Calculated properties

When an O atom (bonded to 1 In, 1 Ga and 1 Zn; 2.98 Å from the defect) at an O vacancy (charge 0; the missing O was bonded to 2 In, 1 Ga and 1 Zn; nearest metals Ga at 1.4 Å, In at 2.0 Å, Zn at 2.5 Å, In at 2.7 Å and Zn at 3.2 Å) in a-InGaZnO₄ is calculated with HSE06 on r²SCAN geometries (remark: such values missed their lab check; a learned potential made the glass), the ¹⁷O QCC (C_Q) is 5.75 MHz.